| formula | space group | theory | remark | result |
|---|---|---|---|---|
| SnTe2 | No. 137 | rVV10 | doubtful: it relaxed to a cell whose proportions differ from the given one's by over 8% | elastic constant C33 31.42 GPa; elastic constant C44 6.55 GPa; Poisson's ratio (Voigt–Reuss–Hill average) 0.383 |
| Ti3W3Al2C4 | No. 156 | HSE06 hybrid DFT | - | elastic constant C33 375.1 GPa; elastic constant C44 153.5 GPa; Poisson's ratio (Voigt–Reuss–Hill average) 0.237 |
| CaNiRuGe2 | I-4m2 | DFT (PBEsol) | - | elastic constant C33 167.9 GPa; elastic constant C44 62.40 GPa; Poisson's ratio (Voigt–Reuss–Hill average) 0.266; v_L (polycrystal) 5.319 km s⁻¹; polycrystalline shear wave velocity 3.005 km s⁻¹; elastic-constant Debye temperature T_D 388.5 K |
| Sc2ZrN3 | No. 164 | DFT (PBEsol) | - | elastic constant C33 449.8 GPa; elastic constant C44 177.1 GPa; Poisson's ratio (Voigt–Reuss–Hill average) 0.198; v_L (polycrystal) 9.220 km s⁻¹; polycrystalline shear wave velocity 5.656 km s⁻¹; elastic-constant Debye temperature T_D 827.2 K |
| BaNi3Zn2 | P6/mmm | HSE06 hybrid DFT | - | elastic constant C33 162.2 GPa; elastic constant C44 45.90 GPa; Poisson's ratio (Voigt–Reuss–Hill average) 0.287 |
| SrLa2ZrO6 | No. 146 | r2SCAN meta-GGA | - | elastic constant C33 120.3 GPa; elastic constant C44 46.95 GPa; Poisson's ratio (Voigt–Reuss–Hill average) 0.310; v_L (polycrystal) 5.547 km s⁻¹; polycrystalline shear wave velocity 2.910 km s⁻¹; elastic-constant Debye temperature T_D 384.2 K |
| Zr2Si2TeSe | No. 99 | HSE06 hybrid DFT | - | elastic constant C33 39.33 GPa; elastic constant C44 55.96 GPa; Poisson's ratio (Voigt–Reuss–Hill average) 0.154 |
| CuTiGe | P63mc | DFT (PBEsol) | - | elastic constant C33 194.7 GPa; elastic constant C44 86.94 GPa; Poisson's ratio (Voigt–Reuss–Hill average) 0.262; v_L (polycrystal) 5.933 km s⁻¹; polycrystalline shear wave velocity 3.369 km s⁻¹; elastic-constant Debye temperature T_D 462.1 K |
| Sc6FeSe2 | No. 189 | DFT (PBEsol) | - | elastic constant C33 132.3 GPa; elastic constant C44 65.67 GPa; Poisson's ratio (Voigt–Reuss–Hill average) 0.299; v_L (polycrystal) 5.356 km s⁻¹; polycrystalline shear wave velocity 2.868 km s⁻¹; elastic-constant Debye temperature T_D 358.6 K |
| Ta2WAl | P4/mmm | r2SCAN meta-GGA | - | elastic constant C33 342.3 GPa; elastic constant C44 116.6 GPa; Poisson's ratio (Voigt–Reuss–Hill average) 0.298; v_L (polycrystal) 4.888 km s⁻¹; polycrystalline shear wave velocity 2.622 km s⁻¹; elastic-constant Debye temperature T_D 340.5 K |
| Rb4CdP2 | No. 166 | r2SCAN meta-GGA | - | elastic constant C33 36.25 GPa; elastic constant C44 4.70 GPa; Poisson's ratio (Voigt–Reuss–Hill average) 0.302; v_L (polycrystal) 2.893 km s⁻¹; polycrystalline shear wave velocity 1.539 km s⁻¹; elastic-constant Debye temperature T_D 149.0 K |
| Ba2RhAuN | No. 123 | DFT (PBEsol) | - | elastic constant C33 271.0 GPa; elastic constant C44 18.88 GPa; Poisson's ratio (Voigt–Reuss–Hill average) 0.306; v_L (polycrystal) 3.661 km s⁻¹; polycrystalline shear wave velocity 1.935 km s⁻¹; elastic-constant Debye temperature T_D 223.4 K |